Calculated properties

Y5Pd4Ag (P4/mmm) / DFT-r2SCAN / absorption of a small sphere in water (400 to 700 nm) 34 μm²/μm³ / absorption of a small sphere in water (700 to 1350 nm) 8.0 μm²/μm³
LaPdCu$_{2}$ (Cmcm) / DFT-r2SCAN / absorption of a small sphere in water (400 to 700 nm) 18 μm²/μm³ / absorption of a small sphere in water (700 to 1350 nm) 5.6 μm²/μm³
Sc$_{2}$PdZn (P4/mmm) / DFT-r2SCAN / absorption of a small sphere in water (400 to 700 nm) 25 μm²/μm³ / absorption of a small sphere in water (700 to 1350 nm) 7.1 μm²/μm³
NbCr$_{2}$Ni$_{9}$ (P4/mmm) / DFT-r2SCAN / absorption of a small sphere in water (400 to 700 nm) 8.9 μm²/μm³ / absorption of a small sphere in water (700 to 1350 nm) 3.3 μm²/μm³